Relaxed structures from a DFT study of these cases:
- a Si vacancy with added H near the interface of Si4O5N2 on Si(001)
- a Si vacancy near the interface of Si4O5N2 on Si(001)

They can include metastable forms and reference structures, such as a clean host or a free molecule. Learned potentials proposed many of the starting structures, and made any amorphous part.

A periodic cell (H7N22O54Si153, net moment 1 μB), relaxed in r2SCAN:
236
Lattice="11.5491 0 0 0 11.5491 0 -0.5436 -0.5228 28.8671" pbc="T T T"
O 10.921 7.281 0.099
O 3.317 11.334 0.328
O 0.417 11.364 0.31
Si 9.313 3.831 0.529
Si 10.321 11.411 0.506
O 5.162 6.038 0.599
Si 4.96 11.257 0.622
Si 2.197 3.583 0.674
Si 4.59 7.551 0.657
Si 5.181 3.293 0.822
Si 9.492 7.449 0.965
Si 2.293 7.611 1.027
Si 1.865 11.37 1.133
Si 9.585 1.796 1.807
O 5.574 8.089 1.841
Si 5.491 5.244 2.038
Si 1.824 5.55 2.044
Si 9.585 9.573 1.962
Si 5.5 1.47 2.135
Si 9.419 5.517 2.194
Si 1.866 1.845 2.252
Si 5.562 9.68 2.29
Si 1.851 9.447 2.4
Si 7.606 1.74 3.265
Si 11.375 1.877 3.418
Si 7.43 5.612 3.402
Si 11.427 5.579 3.43
Si 7.647 9.667 3.397
Si 3.685 5.581 3.525
Si 11.367 9.473 3.527
Si 3.728 1.742 3.652
Si 3.727 9.595 3.762
Si 7.53 3.671 4.744
Si 7.533 7.62 4.705
Si 11.393 -0.078 4.798
Si 7.615 -0.044 4.831
Si 11.387 7.516 4.821
Si 3.737 3.708 4.939
Si 11.409 3.726 4.866
Si 3.737 7.538 4.892
Si 3.685 -0.074 5.088
Si 9.441 7.558 6.144
Si 9.51 -0.075 6.211
Si 5.686 3.703 6.245
Si 9.45 3.731 6.176
Si 1.768 7.56 6.199
Si 5.683 7.582 6.202
Si 1.699 -0.082 6.277
Si 5.707 -0.082 6.268
Si 1.776 3.713 6.252
Si 9.486 9.504 7.521
Si 1.758 1.819 7.641
Si 9.501 1.83 7.591
Si 1.78 5.66 7.597
Si 5.692 5.66 7.584
Si 9.46 5.662 7.555
Si 1.742 9.5 7.551
Si 5.667 9.506 7.582
Si 5.686 1.816 7.657
Si -0.158 5.675 8.949
Si 3.732 5.673 8.939
Si -0.156 9.515 8.925
Si 3.684 9.527 8.887
Si 7.597 9.515 8.939
Si -0.15 1.826 8.996
Si 3.711 1.806 8.96
Si 7.621 1.823 9.011
Si 7.587 5.675 8.978
Si -0.138 -0.129 10.332
Si 3.689 -0.134 10.299
Si 7.602 -0.133 10.345
Si 3.716 3.737 10.31
Si -0.136 3.753 10.333
Si -0.134 7.625 10.309
Si 3.695 7.635 10.282
Si 7.604 7.614 10.328
Si 7.622 3.767 10.355
Si 5.62 -0.12 11.637
Si 5.658 3.737 11.644
Si 5.632 7.696 11.618
Si 1.79 -0.134 11.711
Si 9.522 -0.138 11.742
Si 1.788 3.738 11.694
Si 9.541 3.777 11.748
Si 1.783 7.608 11.695
Si 9.532 7.642 11.711
Si 5.617 5.74 12.868
Si 5.605 1.787 12.993
Si 1.754 1.805 13.066
Si 9.468 1.811 13.062
Si 1.789 5.668 13.053
Si 9.668 5.747 13.077
Si 1.828 9.506 13.123
Si 5.681 9.576 13.083
Si 9.535 9.506 13.177
Si 7.586 5.822 14.089
Si 3.756 5.725 14.32
Si 7.499 1.74 14.378
Si -0.187 1.778 14.442
Si 3.709 1.851 14.388
Si 3.782 9.527 14.484
Si 7.581 9.658 14.534
Si 0.008 5.693 14.629
Si -0.061 9.449 14.562
Si 7.32 3.869 15.271
Si 7.548 7.598 15.626
Si 3.647 3.819 15.704
Si -0.218 -0.144 15.826
Si 3.741 -0.047 15.765
Si 3.881 7.559 15.781
Si -0.271 3.628 15.883
Si 7.609 0.008 16.069
Si 0.099 7.683 16.168
Si 9.026 3.858 16.752
Si 5.623 4.451 16.796
Si 9.482 7.144 16.849
Si 1.748 0.236 16.955
H 1.775 1.728 16.954
Si 5.786 6.799 16.95
Si 1.733 4.124 17.06
Si 5.543 -0.017 17.28
H 1.646 5.596 17.291
N 9.166 5.457 17.363
Si 9.632 -0.081 17.514
O 0.977 8.089 17.592
O 8.264 2.774 17.808
O 5.281 10.101 18.102
O 6 3.941 18.346
N 5.596 1.323 18.447
O 2.11 3.491 18.52
O 6.172 6.953 18.535
N 9.706 7.562 18.536
O 9.411 10.155 18.458
O 10.149 1.063 18.592
Si 6.851 2.584 18.623
Si 9.538 5.911 18.941
Si 1.504 8.389 19.143
O 3.145 8.677 19.098
Si 1.756 -0.055 19.265
O 10.915 5.187 19.393
Si 4.258 9.858 19.367
Si 9.298 8.895 19.484
N 3.466 -0.153 19.575
Si 4.475 1.248 19.808
N 0.991 9.975 19.808
N 0.976 1.447 19.945
Si 7.028 7.002 19.911
Si 1.897 2.97 20.028
N 7.701 8.6 20.028
Si 10.806 1.285 20.078
O 7.34 2.279 20.127
N 8.333 5.821 20.119
O 1.119 7.064 20.114
N 3.431 2.453 20.619
Si 0.33 5.655 20.613
O 5.225 9.535 20.641
O 1.287 4.308 20.847
O 10.284 9.012 20.815
O 7.409 11.167 20.753
O 10.097 2.476 20.922
O 10.557 -0.031 20.978
H 6.031 6.784 20.959
Si 6.821 9.674 21.005
Si -0.131 10.155 21.12
Si 6.982 1.118 21.23
N 5.304 1.069 21.36
Si 8.948 5.608 21.708
N 10.711 5.873 21.927
H 2.857 0.448 22.117
Si 3.828 1.544 22.098
O 8.571 4.128 22.245
Si 9.189 2.636 22.278
O 7.956 1.576 22.44
O 8.059 6.699 22.519
O 7.1 9.242 22.558
O 0.654 10.305 22.555
Si 7.152 7.791 23.285
O 5.588 7.329 23.373
O 10.101 2.446 23.587
H 1.302 4.82 23.631
Si 10.937 6.172 23.627
O 3.909 2.017 23.657
O 10.764 7.76 23.976
Si 1.02 10.843 24.078
N 0.83 5.469 24.247
H 7.023 4.394 24.303
O 3.204 8.07 24.328
O 2.506 -0.102 24.387
O 9.625 5.555 24.391
O 0.017 0.496 24.471
Si 4.675 7.484 24.697
Si 3.565 1.012 24.93
Si 10.503 1.625 24.913
N 7.8 7.755 24.875
N 7.082 4.958 25.14
N 0.862 9.457 25.069
Si 8.363 6.091 25.268
Si 10.884 8.735 25.276
O 4.914 0.261 25.417
O 4.562 6.016 25.412
O 9.771 9.893 25.412
Si 2.17 8.479 25.531
O 9.245 0.9 25.631
N 5.355 8.619 25.803
Si 1.325 5.523 25.909
O -0.436 2.698 25.951
Si 7.039 8.831 26.006
N 7.269 10.553 26.019
O 3.024 1.917 26.158
Si 5.72 5.136 26.167
O 1.797 7.044 26.197
Si 8.904 10.992 26.248
O 2.447 4.432 26.34
O 10.88 7.87 26.636
Si 5.932 -0.081 26.651
O 2.928 9.354 26.651
N 5.085 3.662 26.786
N -0.021 5.216 26.946
N 8.853 6.149 26.893
Si 3.387 3.279 27.002
Si 4.434 9.104 27.16
O 6.489 1.298 27.304
Si -0.394 3.574 27.306
O 6.29 6.019 27.416
Si 10.448 6.483 27.364
O 7.446 8.372 27.519
O 9.237 10.967 27.84
Si 6.063 2.749 27.93
Si 7.627 6.79 27.918
N 5.087 10.54 27.869
O 9.827 3.529 28.193
O 4.384 7.897 28.219
O 0.688 2.849 28.252
O 7.397 3.453 28.513
H 1.214 7.324 28.542
N 3.176 3.01 28.725

A periodic cell (H7N22O54Si153, net moment 1 μB), relaxed in r2SCAN:
236
Lattice="11.5491 0 0 0 11.5491 0 -0.5436 -0.5228 28.8671" pbc="T T T"
O 10.92 7.301 0.144
O 0.4 11.327 0.293
O 3.312 11.304 0.323
Si 10.305 11.412 0.487
Si 2.204 3.55 0.621
Si 9.308 3.846 0.578
O 5.171 6.016 0.587
Si 4.583 7.523 0.648
Si 4.955 11.242 0.625
Si 5.213 3.285 0.81
Si 9.476 7.436 0.987
Si 2.281 7.573 1.006
Si 1.85 11.332 1.114
Si 9.566 1.778 1.804
O 5.557 8.059 1.84
Si 9.551 9.566 1.95
Si 5.48 5.226 2.034
Si 1.791 5.507 2.005
Si 5.49 1.454 2.121
Si 1.84 1.816 2.208
Si 9.37 5.514 2.233
Si 5.537 9.649 2.29
Si 1.822 9.403 2.376
Si 7.587 1.702 3.257
Si 11.359 1.837 3.401
Si 11.404 5.536 3.418
Si 7.388 5.591 3.425
Si 7.62 9.63 3.39
Si 3.646 5.537 3.493
Si 11.338 9.43 3.506
Si 3.697 1.705 3.615
Si 3.691 9.542 3.741
Si 7.497 3.626 4.732
Si 7.496 7.588 4.713
Si 7.584 -0.087 4.816
Si 11.354 7.47 4.808
Si 11.364 11.423 4.776
Si 3.697 3.662 4.905
Si 11.379 3.679 4.851
Si 3.697 7.483 4.871
Si 3.643 11.429 5.045
Si 9.407 7.493 6.139
Si 5.64 3.642 6.21
Si 1.744 3.653 6.23
Si 9.416 3.668 6.159
Si 1.733 7.499 6.184
Si 5.636 7.52 6.189
Si 1.668 11.406 6.249
Si 5.659 11.399 6.223
Si 9.478 11.412 6.19
Si 9.415 5.587 7.549
Si 1.708 9.441 7.529
Si 9.446 9.44 7.505
Si 5.624 1.741 7.596
Si 1.721 1.751 7.609
Si 9.454 1.761 7.569
Si 1.741 5.592 7.579
Si 5.646 5.586 7.559
Si 5.614 9.446 7.551
Si 3.674 1.72 8.921
Si 7.538 1.728 8.945
Si 3.693 5.591 8.922
Si 11.353 5.589 8.933
Si 7.54 9.434 8.905
Si 11.358 9.444 8.9
Si 3.644 9.456 8.869
Si 11.362 1.743 8.958
Si 7.529 5.57 8.964
Si 3.68 3.636 10.274
Si 7.525 3.627 10.318
Si -0.177 3.652 10.305
Si -0.176 7.547 10.275
Si 7.529 7.524 10.285
Si 3.654 7.556 10.256
Si -0.178 11.346 10.304
Si 3.651 11.342 10.277
Si 7.522 11.342 10.294
Si 9.463 7.549 11.635
Si 5.576 7.596 11.613
Si 5.569 11.327 11.633
Si 9.443 -0.206 11.66
Si 1.764 3.612 11.652
Si 5.582 3.611 11.661
Si 9.457 3.599 11.66
Si 1.743 7.52 11.663
Si 1.756 11.33 11.684
Si 5.535 5.633 12.865
Si 9.522 5.578 12.893
Si 5.544 1.651 13.033
Si 1.758 5.546 12.973
Si 1.743 1.699 13.068
Si 9.444 1.679 13.065
Si 1.79 9.423 13.088
Si 5.612 9.477 13.089
Si 9.417 9.45 13.054
Si 7.527 5.753 14.043
Si -0.156 5.428 14.334
Si 3.681 5.593 14.325
Si 7.471 1.684 14.377
Si -0.192 9.384 14.38
Si -0.18 1.619 14.457
Si 3.652 1.655 14.471
Si 3.724 9.416 14.51
Si 7.535 9.609 14.51
Si 7.324 3.826 15.266
Si -0.162 7.385 15.56
Si 7.521 7.537 15.581
Si 3.676 3.681 15.712
Si 11.247 3.535 15.818
Si 3.794 7.43 15.817
Si 3.601 -0.251 15.944
Si -0.199 11.22 15.858
Si 7.581 -0.024 16.063
Si 9.047 3.858 16.738
H 2.572 7.298 16.657
Si 5.638 4.425 16.804
Si 9.468 7.114 16.783
Si 5.789 6.779 16.945
Si 1.754 3.242 16.985
H 1.802 1.737 17.066
Si 5.536 -0.032 17.329
Si 1.606 10.723 17.272
N 9.214 5.446 17.374
Si 9.645 -0.043 17.485
O 8.307 2.762 17.778
O 1.412 9.106 17.859
O 5.383 10.149 18.275
N 5.637 1.381 18.424
O 6.062 3.974 18.358
N 9.74 7.638 18.444
O 10.237 1.126 18.52
O 2.006 3.763 18.524
O 6.254 6.99 18.508
O 9.42 10.247 18.484
Si 6.907 2.608 18.606
Si 9.612 5.99 18.921
Si 1.816 0.067 19.441
O 11.014 5.341 19.399
Si 1.712 8.706 19.453
O 3.353 8.759 19.526
Si 9.349 8.953 19.452
N 3.547 -0.014 19.62
Si 4.396 10.004 19.579
Si 4.539 1.392 19.8
N 1.027 1.609 19.935
Si 7.086 7.077 19.9
Si 10.845 1.399 20.02
Si 1.939 3.149 20.032
N 7.758 8.677 20.044
O 7.418 2.328 20.104
N 8.422 5.924 20.119
O 1.173 7.257 20.11
N 1.191 10.169 20.251
N 3.483 2.603 20.594
Si 0.41 5.824 20.623
O 7.532 -0.279 20.834
O 10.337 9.123 20.782
O 10.563 0.11 20.948
O 10.134 2.594 20.861
O 1.379 4.488 20.883
H 6.085 6.851 20.942
O 5.363 9.741 20.853
Si 6.974 9.771 21.091
Si 7.049 1.22 21.248
Si -0.168 10.302 21.264
N 5.366 1.224 21.352
Si 9.034 5.705 21.707
N 10.789 6 21.94
H 2.883 0.595 22.09
Si 3.879 1.671 22.087
Si 9.275 2.719 22.257
O 8.69 4.221 22.254
O 8.004 1.715 22.455
O 8.115 6.754 22.532
O 7.293 9.314 22.626
O 0.381 10.474 22.787
Si 7.235 7.849 23.318
O 5.652 7.441 23.365
O 10.217 2.426 23.531
H 1.386 4.905 23.648
O 3.965 2.079 23.664
Si 10.998 6.234 23.655
O 10.829 7.813 24.032
Si 0.988 10.95 24.235
H 7.092 4.414 24.29
N 0.875 5.509 24.277
O 3.237 8.107 24.339
O 2.516 -0.036 24.361
O 9.686 5.601 24.403
Si 4.718 7.522 24.684
O 0.095 0.626 24.783
Si 3.59 1.057 24.919
N 7.854 7.769 24.913
Si 10.467 1.708 24.957
N 7.139 4.969 25.134
N 0.896 9.518 25.161
Si 8.415 6.106 25.285
Si 10.918 8.789 25.33
O 4.915 0.271 25.423
O 4.618 6.028 25.351
O 9.801 9.949 25.417
O 9.175 0.945 25.57
Si 2.212 8.525 25.552
N 5.393 8.617 25.825
Si 1.363 5.572 25.94
O 10.889 2.863 25.989
Si 7.073 8.837 26.035
N 7.276 10.558 26.022
O 3.04 1.964 26.138
Si 5.759 5.148 26.137
O 1.829 7.096 26.218
Si 8.9 11.039 26.228
O 2.494 4.488 26.363
Si 5.935 -0.08 26.654
O 10.88 7.932 26.696
O 2.982 9.395 26.662
N 5.118 3.681 26.773
N 8.89 6.154 26.915
Si 3.418 3.308 26.998
N 0.026 5.283 26.991
Si 4.473 9.099 27.179
O 6.494 1.3 27.295
Si -0.394 3.657 27.357
O 6.311 6.032 27.394
Si 10.472 6.529 27.405
O 7.476 8.379 27.548
O 9.239 11.038 27.819
Si 6.1 2.762 27.911
Si 7.646 6.787 27.926
N 5.117 10.535 27.888
O 0.75 2.838 28.146
O 4.389 7.881 28.22
O 7.476 3.435 28.435
O 9.951 3.668 28.408
H 1.219 7.303 28.519
N 3.208 3.001 28.714

A periodic cell (H7N22O54Si153, charge -1), relaxed in r2SCAN:
236
Lattice="11.5491 0 0 0 11.5491 0 -0.5436 -0.5228 28.8671" pbc="T T T"
O 10.919 7.299 0.138
O 0.4 11.326 0.291
O 3.312 11.302 0.322
Si 10.305 11.411 0.488
Si 2.203 3.55 0.619
Si 9.308 3.845 0.577
O 5.172 6.016 0.587
Si 4.584 7.522 0.648
Si 4.955 11.241 0.627
Si 5.21 3.285 0.809
Si 9.476 7.435 0.986
Si 2.282 7.571 1.008
Si 1.85 11.331 1.114
Si 9.567 1.777 1.805
O 5.563 8.06 1.833
Si 5.48 5.225 2.036
Si 1.793 5.505 2.007
Si 9.552 9.564 1.952
Si 5.49 1.454 2.12
Si 1.84 1.815 2.207
Si 9.371 5.513 2.232
Si 5.539 9.649 2.292
Si 1.822 9.402 2.376
Si 7.587 1.7 3.26
Si 11.361 1.835 3.404
Si 11.405 5.534 3.42
Si 7.389 5.587 3.428
Si 7.621 9.628 3.395
Si 3.648 5.533 3.497
Si 11.338 9.426 3.508
Si 3.696 1.703 3.617
Si 3.691 9.538 3.742
Si 7.499 3.623 4.739
Si 7.498 7.584 4.718
Si 11.355 7.467 4.812
Si 11.366 11.419 4.779
Si 7.586 11.46 4.822
Si 3.698 3.658 4.91
Si 11.381 3.676 4.854
Si 3.698 7.48 4.875
Si 3.643 11.425 5.046
Si 9.41 7.489 6.146
Si 1.746 3.649 6.236
Si 5.641 3.637 6.217
Si 9.421 3.665 6.165
Si 1.734 7.495 6.19
Si 5.637 7.516 6.195
Si 5.658 11.394 6.226
Si 9.482 11.408 6.196
Si 1.669 11.401 6.253
Si 1.71 9.437 7.536
Si 9.448 9.436 7.513
Si 1.724 1.746 7.616
Si 5.626 1.734 7.602
Si 9.464 1.758 7.576
Si 1.744 5.588 7.587
Si 5.646 5.582 7.566
Si 9.418 5.583 7.557
Si 5.613 9.443 7.557
Si 3.676 1.713 8.931
Si 7.545 1.72 8.946
Si 3.693 5.587 8.932
Si 11.356 5.585 8.943
Si 3.645 9.449 8.879
Si 7.539 9.429 8.91
Si 11.361 9.438 8.91
Si 11.371 1.738 8.973
Si 7.529 5.566 8.971
Si -0.167 3.649 10.321
Si 3.683 3.63 10.283
Si 7.519 3.617 10.318
Si -0.17 7.542 10.289
Si 7.521 7.521 10.292
Si 3.654 7.55 10.271
Si -0.163 11.338 10.321
Si 3.659 11.336 10.289
Si 7.531 11.338 10.3
Si 9.457 7.542 11.635
Si 5.574 7.591 11.63
Si 5.582 11.32 11.641
Si 1.776 3.618 11.674
Si 5.582 3.617 11.671
Si 9.45 3.588 11.655
Si 1.745 7.511 11.684
Si 1.772 11.309 11.709
Si 9.453 11.329 11.67
Si 5.487 5.631 12.89
Si 9.49 5.564 12.882
Si 5.544 1.65 13.031
Si 1.778 5.546 13.011
Si 1.755 1.691 13.075
Si 9.446 1.671 13.068
Si 1.83 9.403 13.126
Si 9.431 9.437 13.069
Si 5.598 9.478 13.101
Si 7.499 5.758 14.038
Si -0.192 5.412 14.296
Si 7.469 1.686 14.378
Si 3.675 5.681 14.415
Si -0.175 9.356 14.388
Si -0.174 1.609 14.458
Si 3.661 1.654 14.483
Si 7.534 9.598 14.504
Si 3.757 9.309 14.575
Si 7.307 3.832 15.263
Si -0.145 7.339 15.577
Si 7.508 7.534 15.589
Si 3.676 3.696 15.705
Si 11.24 3.535 15.804
Si 3.616 -0.283 15.922
Si -0.188 11.207 15.855
Si 3.631 7.413 16.022
Si 7.583 -0.028 16.057
H 1.056 7.204 16.443
Si 9.039 3.857 16.723
Si 5.628 4.453 16.801
Si 9.454 7.111 16.758
Si 5.734 6.813 16.896
Si 1.755 3.252 16.971
H 1.787 1.748 17.061
Si 5.534 -0.034 17.322
Si 1.625 10.727 17.267
N 9.212 5.44 17.367
Si 9.648 -0.041 17.473
O 8.306 2.758 17.77
O 1.414 9.128 17.881
O 5.389 10.16 18.29
N 5.636 1.385 18.419
O 6.064 3.984 18.355
N 9.741 7.64 18.427
O 10.239 1.127 18.516
O 1.989 3.768 18.52
O 6.245 7 18.476
O 9.422 10.254 18.482
Si 6.903 2.617 18.593
Si 9.611 5.995 18.904
Si 1.815 0.073 19.436
O 11.01 5.348 19.397
Si 9.348 8.953 19.435
Si 1.718 8.714 19.458
N 3.547 -0.006 19.629
O 3.354 8.769 19.563
Si 4.398 10.012 19.587
Si 4.539 1.4 19.789
N 1.026 1.615 19.941
Si 7.072 7.083 19.859
Si 10.845 1.402 20.013
Si 1.933 3.156 20.024
N 7.757 8.68 20.031
O 7.417 2.334 20.094
N 8.419 5.934 20.105
O 1.17 7.267 20.122
N 1.192 10.18 20.261
N 3.48 2.612 20.589
Si 0.41 5.832 20.614
O 7.535 -0.274 20.834
O 10.332 9.128 20.773
O 10.134 2.599 20.856
O 1.377 4.495 20.883
H 6.088 6.856 20.92
O 5.367 9.752 20.863
O 10.559 0.119 20.951
Si 6.979 9.773 21.079
Si 7.048 1.226 21.236
N 5.366 1.234 21.346
Si -0.175 10.308 21.255
Si 9.029 5.71 21.686
N 10.784 6.003 21.935
H 2.881 0.603 22.09
Si 3.878 1.678 22.075
Si 9.272 2.724 22.245
O 8.691 4.228 22.248
O 8 1.723 22.447
O 8.115 6.745 22.537
O 7.302 9.313 22.618
O 0.364 10.472 22.789
Si 7.237 7.85 23.306
O 5.652 7.445 23.362
O 10.21 2.429 23.527
H 1.402 4.934 23.63
Si 10.992 6.233 23.645
O 3.964 2.081 23.659
O 10.824 7.813 24.03
Si 0.981 10.95 24.226
H 7.089 4.423 24.281
N 0.871 5.509 24.271
O 3.236 8.108 24.337
O 2.51 -0.035 24.358
O 9.69 5.6 24.41
Si 4.718 7.524 24.679
O 0.091 0.627 24.783
Si 3.587 1.059 24.909
Si 10.462 1.71 24.95
N 7.851 7.771 24.907
N 7.138 4.969 25.13
N 0.894 9.519 25.158
O 4.618 6.03 25.348
Si 8.414 6.109 25.278
Si 10.916 8.789 25.325
O 4.909 0.27 25.42
O 9.799 9.949 25.417
Si 2.209 8.525 25.548
O 9.172 0.945 25.569
N 5.39 8.619 25.823
Si 1.359 5.572 25.932
O 10.885 2.862 25.986
Si 7.072 8.838 26.029
N 7.273 10.559 26.02
O 3.04 1.965 26.132
Si 5.759 5.149 26.134
O 1.828 7.095 26.214
Si 8.897 11.04 26.227
O 2.492 4.489 26.359
Si 5.93 -0.08 26.65
O 10.879 7.933 26.692
O 2.98 9.393 26.66
N 5.117 3.682 26.771
N 8.887 6.157 26.91
Si 3.416 3.309 26.993
N 0.023 5.283 26.984
Si 4.47 9.098 27.177
O 6.488 1.3 27.291
Si -0.396 3.656 27.353
O 6.311 6.032 27.392
Si 10.47 6.529 27.4
O 7.473 8.379 27.543
O 9.237 11.037 27.819
Si 6.097 2.762 27.91
Si 7.645 6.789 27.923
N 5.115 10.534 27.886
O 0.748 2.84 28.143
O 4.387 7.878 28.217
O 7.476 3.431 28.432
O 9.948 3.668 28.403
H 1.222 7.298 28.52
N 3.206 3.001 28.71

A periodic cell (H7N22O54Si153, charge -1), relaxed in r2SCAN:
236
Lattice="11.5491 0 0 0 11.5491 0 -0.5436 -0.5228 28.8671" pbc="T T T"
O 10.913 7.288 0.107
O 3.314 11.339 0.327
O 0.413 11.368 0.306
Si 9.306 3.839 0.534
Si 10.316 11.419 0.506
O 5.154 6.045 0.596
Si 4.958 11.266 0.621
Si 2.189 3.585 0.664
Si 4.586 7.559 0.656
Si 5.174 3.298 0.819
Si 9.484 7.458 0.971
Si 2.29 7.617 1.026
Si 1.861 11.374 1.131
Si 9.582 1.802 1.809
O 5.575 8.095 1.837
Si 5.484 5.249 2.035
Si 1.819 5.553 2.037
Si 9.582 9.582 1.966
Si 5.498 1.476 2.134
Si 1.862 1.849 2.247
Si 9.412 5.524 2.197
Si 5.561 9.686 2.288
Si 1.849 9.453 2.4
Si 7.603 1.744 3.268
Si 11.375 1.879 3.418
Si 7.423 5.615 3.404
Si 11.425 5.582 3.427
Si 7.644 9.672 3.4
Si 3.68 5.585 3.521
Si 11.367 9.477 3.528
Si 3.724 1.745 3.649
Si 3.727 9.599 3.76
Si 7.529 3.674 4.747
Si 7.532 7.623 4.707
Si 11.396 -0.075 4.799
Si 7.614 -0.04 4.834
Si 11.389 7.518 4.82
Si 3.735 3.71 4.935
Si 11.411 3.728 4.863
Si 3.736 7.54 4.89
Si 3.686 -0.07 5.088
Si 9.445 7.558 6.143
Si 9.514 -0.072 6.212
Si 5.681 3.703 6.244
Si 9.455 3.731 6.174
Si 1.77 7.561 6.199
Si 5.682 7.583 6.203
Si 1.702 -0.082 6.279
Si 5.706 -0.08 6.272
Si 1.777 3.712 6.252
Si 9.493 9.504 7.52
Si 1.762 1.819 7.642
Si 9.508 1.833 7.591
Si 1.784 5.659 7.597
Si 5.692 5.66 7.583
Si 9.468 5.661 7.552
Si 1.747 9.501 7.554
Si 5.67 9.506 7.585
Si 5.686 1.819 7.661
Si 3.733 5.674 8.944
Si -0.149 9.516 8.929
Si 3.688 9.526 8.894
Si 7.605 9.512 8.936
Si -0.143 1.825 9
Si 3.712 1.804 8.968
Si 7.626 1.824 9.005
Si -0.152 5.676 8.953
Si 7.594 5.667 8.966
Si -0.127 -0.129 10.338
Si 3.691 -0.137 10.309
Si 7.612 -0.131 10.336
Si 3.721 3.737 10.316
Si -0.126 3.753 10.337
Si -0.125 7.627 10.314
Si 3.695 7.633 10.292
Si 7.612 7.601 10.313
Si 7.639 3.765 10.351
Si 5.636 -0.135 11.628
Si 5.675 3.723 11.635
Si 5.648 7.684 11.604
Si 1.794 -0.14 11.73
Si 9.527 -0.148 11.735
Si 1.795 3.746 11.705
Si 1.785 7.625 11.716
Si 9.531 7.633 11.7
Si 9.556 3.768 11.758
Si 5.64 5.726 12.854
Si 5.625 1.771 12.98
Si 1.77 1.814 13.072
Si 9.493 1.793 13.069
Si 1.798 5.681 13.069
Si 9.698 5.746 13.079
Si 5.687 9.56 13.067
Si 1.827 9.512 13.168
Si 9.549 9.493 13.159
Si 7.611 5.812 14.076
Si 3.79 5.743 14.299
Si 7.514 1.725 14.374
Si 3.739 1.87 14.377
Si -0.165 1.788 14.459
Si 3.812 9.569 14.49
Si 7.593 9.65 14.507
Si -0.079 9.474 14.601
Si 0.027 5.73 14.665
Si 7.341 3.86 15.261
Si 7.575 7.591 15.605
Si 3.682 3.841 15.68
Si 3.699 -0.006 15.779
Si 3.915 7.58 15.772
Si -0.157 -0.124 15.862
Si -0.267 3.663 15.871
Si 7.606 -0.014 16.059
Si 0.08 7.705 16.22
H 2.709 7.375 16.6
Si 9.032 3.853 16.761
Si 5.648 4.458 16.788
Si 5.826 6.806 16.925
Si 9.473 7.14 16.858
Si 1.798 10.877 16.911
H 1.907 1.849 16.991
Si 1.79 3.331 16.991
Si 5.52 -0.031 17.263
N 9.162 5.45 17.38
Si 9.641 -0.084 17.49
O 0.879 7.894 17.719
O 8.255 2.77 17.802
O 5.26 10.09 18.1
O 5.999 3.939 18.34
N 5.592 1.316 18.436
O 6.184 6.96 18.52
N 9.651 7.567 18.547
O 9.402 10.162 18.451
O 10.101 1.07 18.583
Si 6.841 2.576 18.613
O 2.016 3.778 18.559
Si 9.526 5.918 18.956
Si 1.741 -0.083 19.145
Si 1.492 8.371 19.191
O 3.142 8.632 19.163
O 10.906 5.212 19.421
Si 4.228 9.853 19.364
Si 9.276 8.914 19.487
N 3.446 -0.15 19.559
Si 4.451 1.245 19.779
N 0.973 1.491 19.816
N 0.985 9.962 19.837
Si 7.02 7.013 19.904
Si 10.813 1.311 20.033
Si 1.872 3.022 19.998
N 7.681 8.614 20.038
O 7.324 2.287 20.124
N 8.316 5.825 20.133
O 1.122 7.066 20.215
N 3.414 2.479 20.569
Si 0.322 5.658 20.647
O 5.203 9.554 20.647
O 7.387 -0.373 20.765
O 10.247 9.052 20.828
O 10.093 2.49 20.901
O 1.254 4.298 20.915
H 6.017 6.795 20.948
O 10.596 0.014 20.971
Si 6.794 9.684 21.008
Si -0.137 10.173 21.12
Si 6.955 1.13 21.224
N 5.274 1.085 21.346
Si 8.932 5.608 21.716
N 10.687 5.877 21.95
H 2.793 0.506 22.089
Si 3.793 1.575 22.059
Si 9.183 2.632 22.255
O 8.563 4.125 22.255
O 7.941 1.584 22.43
O 8.039 6.688 22.542
O 7.077 9.246 22.565
O 0.618 10.315 22.578
Si 7.136 7.795 23.285
O 5.573 7.329 23.38
O 3.89 2.032 23.631
O 10.097 2.43 23.567
H 1.304 4.851 23.627
Si 10.921 6.178 23.638
O 10.749 7.766 23.995
Si 1.01 10.853 24.083
H 7.019 4.406 24.311
N 0.819 5.48 24.255
O 3.192 8.078 24.335
O 2.504 -0.097 24.377
O 9.619 5.558 24.417
O 0.022 0.51 24.508
Si 4.663 7.493 24.701
Si 3.559 1.028 24.905
Si 10.492 1.636 24.908
N 7.787 7.765 24.879
N 7.073 4.969 25.149
N 0.854 9.468 25.082
Si 8.352 6.105 25.274
Si 10.877 8.746 25.285
O 4.909 0.281 25.404
O 4.551 6.029 25.425
O 9.762 9.903 25.419
Si 2.16 8.488 25.538
O 9.233 0.912 25.63
N 5.344 8.632 25.803
O -0.467 2.724 25.943
Si 1.316 5.534 25.913
Si 7.029 8.843 26.006
N 7.26 10.565 26.018
O 3.02 1.932 26.139
Si 5.712 5.148 26.173
O 1.79 7.054 26.207
Si 8.894 11.005 26.248
O 2.439 4.444 26.345
Si 5.92 -0.067 26.641
O 10.873 7.887 26.651
O 2.919 9.363 26.659
N 5.078 3.672 26.787
N 8.843 6.167 26.901
Si 3.38 3.286 26.995
N -0.029 5.23 26.952
Si 4.426 9.116 27.161
O 6.481 1.309 27.298
Si -0.405 3.587 27.305
O 6.283 6.029 27.424
Si 10.439 6.496 27.37
O 7.432 8.387 27.522
O 9.227 10.98 27.841
Si 6.056 2.758 27.929
Si 7.617 6.806 27.925
N 5.078 10.555 27.863
O 0.681 2.853 28.239
O 9.824 3.546 28.204
O 4.383 7.909 28.22
O 7.393 3.457 28.512
H 1.211 7.335 28.542
N 3.17 3.009 28.717
